First-principles data

formula & symmetry & theory & ω$_{max}$ [1/cm] & highest long-wavelength LO phonon frequency ω$_{LO}$ [1/cm] & mean phonon frequency [1/cm] & Debye temperature θ$_D$ from the average phonon frequency [K] & maximum phonon gap width Δω$_{max}$ [1/cm] & zero-point energy (ZPE) [meV per atom] \\
\hline
Ge$_2$O$_3$ & R$\bar{3}$ & r²SCAN+rVV10 & 736 & 736 & 385 & 739 & 33 & 71.7 \\